Calculated properties

At the HSE03 level, a (010)-oriented BeTe2Zn surface (space group Pmc21, No. 26) (21.4-Å-thick slab) shows a calculated smallest direct gap of 2.553 eV.
At the DFT (LDA) level, O_N (next to 6 Ta) in N3NbTa2 (space group Amm2, No. 38) (16.7% O-doped) shows a density of states N(E) averaged over approximately EF ± 0.4 eV of 0.292 states/eV per atom.
According to DFT-PBEsol, matlockite-type terbium oxychloride has a magnetic moment per atom of 2.00 Bohr magnetons per atom.
At the DFT-r2SCAN level, neutral Ga_Sb (site 2 of 3) in AlAs2Ga4Sb3 (space group Cm, No. 8) (supercell of 30 atoms) shows a calculated largest gap near EF of 0.484 eV and a calculated highest occupied to lowest unoccupied eigenvalue gap of 0.000 eV.
At the BEEF-vdW level, Ta2Nb3Ru (space group Cmmm) (remark: doubtful: it includes the strain energy of another functional's geometry) shows a formation energy per atom of -0.15 eV atom⁻¹.
According to MS-PBEl, Mn2Os2TaV3 (space group I4mm, No. 107) (remark: doubtful: it includes the strain energy of another functional's geometry) has a formation energy per atom of -0.30 eV atom⁻¹.
At the vdW-DF-cx level, a (110)-oriented GaIrRuV surface (space group F-43m, No. 216) (8.5-Å-thick slab) (remark: doubtful: it includes the strain energy of another functional's geometry) shows a surface energy γ of 2.31 J/m2.
According to DFT-r2SCAN, Ca3PdPt2Sr (space group R3m, No. 160) has a shear sound speed (polycrystalline) of 1.883 km/s and an elastic Debye temperature θD of 214.2 K.
According to DFT-r2SCAN, the (100) surface of W2Mo8Cr (space group C2/m) (22.9 Å film) has a density of states N(E) averaged over approximately EF ± 0.2 eV of 0.657 states/eV per atom.
At the rMS-RPBEl level, a (11-20)-oriented KLi2LuSb2 surface (space group P-3m1, No. 164) (6.9-Å-thick slab) shows a calculated Eg of 1.11 eV.
According to DFT-HSE06, a (100) slab of Ga3In (~8 Å thick ({110} of the parent tetragonal lattice), outermost Ga replaced by Pd) has a WF of 3.89 eV.
According to DFT (LDA), the (001) surface of pyrite-type GeN2 (space group Pa-3) (9.4 Å film) has an electron affinity of 4.07 eV.
According to DFT-r2SCAN, the (10-10) surface of Au3CuIn2Sn6 (space group P-3m1) (11.4 Å film) has a calculated Eg of 0.00 eV.
According to DFT-PBEsol, a (11-20)-oriented Cu2Ni2Ru surface (space group R-3m, No. 166) (5.1-Å-thick slab) has a WF of 4.53 eV.
According to DFT (LDA), a (110) slab of LiNi2Si (thickness of about 10 Å, with substitution of the outermost Li by Cd) has a WF of 4.62 eV.
At the r²SCAN+SOC level, a (101)-oriented Mo4Ta5 surface (space group I4/mmm, No. 139) (12.1-Å-thick slab) (remark: doubtful: it includes the strain energy of another functional's geometry) shows a surface energy γ of 3.23 J/m2.
According to DFT-r2SCAN, Nb_Ti in O8TiZr3 (space group P-43m, No. 215) (1 of 4 replaced) (remark: doubtful: the run may have ended in a false, metastable or unconverged electronic or spin state) has a ⟨d⟩ from the doped site to its 4 NNs of 1.960 Å.
At the PBEsol+D3(BJ) level, a (100)-oriented Br2Cl4Cs2Te surface (space group I4/mmm, No. 139) (15.1-Å-thick slab) shows an electron affinity of 3.81 eV.
According to SCAN+rVV10, NiAu4Cu2 (space group I4/mmm) has a density of states N(E) averaged over approximately EF ± 0.4 eV of 0.448 states/eV per atom.
According to DFT-HSE06, Li_Zn in Ga3La2Rh4Zn (space group P-4m2, No. 115) (1 of 4 replaced) has a density of states N(E) averaged over approximately EF ± 0.4 eV of 0.367 states/eV per atom.
At the SevenNet-l3i5 (machine-learned potential) level, Co3VZr2 (space group P63/mmc, No. 194) shows a lowest zone-center optical phonon frequency (negative if imaginary) of 69.30 cm-1.
At the DFT-r2SCAN level, Ba2BiCa2SSb (space group I4mm, No. 107) shows an atomic volume of 36.0 Å³/atom.
According to DFT-PBEsol, the (110) surface of LiZrPtGa (space group F-43m) (8.9 Å film) has a surface energy γ of 1.79 J/m2.
At the rVV10 level, a two-dimensional structure of PSc2Te2 (space group R-3m, No. 166) (number of layers: 1) shows a formation energy per atom of -1.04 eV atom⁻¹.
At the DFT-HSE06 level, AlC2GaTa4 (space group P-6m2, No. 187) (remark: doubtful: it includes the strain energy of another functional's geometry) shows a formation energy per atom of -0.66 eV atom⁻¹.
According to DFT-PBEsol, a (0001)-oriented Au2Pt surface (space group P-3m1, No. 164) (14.1-Å-thick slab) has a surface energy γ of 1.08 J/m2.
According to MACE-MPA-0 (machine-learned potential), a (100)-oriented Mg5Sb surface (space group Cmmm, No. 65) (4.4-Å-thick slab) has a surface energy γ of 0.57 J/m2.
At the DFT-PBEsol level, a (100) film of ZrCoPt2 (about 8 Å thick ({110} on the underlying tetragonal axes)) shows a density of states N(E) averaged over approximately EF ± 0.2 eV of 0.920 states/eV per atom, a spin polarisation of the electronic states near the Fermi level of -38.47 % and a maximum atom-resolved spin moment of 1.789 Bohr magnetons.
According to BEEF-vdW, a (010)-oriented AsLiSr surface (space group Pnma, No. 62) (11.2-Å-thick slab) has an E_vac − E_VBM of 3.32 eV.
At the PET-OMat-S (machine-learned potential) level, Al4Ge2LaNi (space group R-3m, No. 166) shows an incompressibility of 78 GPa.
According to HSEsol, Pd2Ni (space group I4/mmm) has a density of states N(E) averaged over approximately EF ± 0.2 eV of 0.306 states/eV per atom, a spin polarisation of the electronic states near the Fermi level of -36.70 % and a maximum atom-resolved spin moment of 1.317 Bohr magnetons.
According to DFT-HSE06, AsAuCa2O6 (space group C2/m, No. 12) has an atomic volume of 12.2 Å³/atom.